r²SCAN predicts that Ru diffusing interstitially in NbSi2 (space group P6222, no. 180) has a Bader charge of Ru (at the transition state) of -1.35 e, a magnetic moment of Ru (at the transition state) of 0 μB, a relaxation volume (at the transition state) of 19.9 Å³, a shortest Ru-Si distance (at the transition state) of 2.19 Å and a shortest Ru-Nb distance (at the transition state) of 2.49 Å.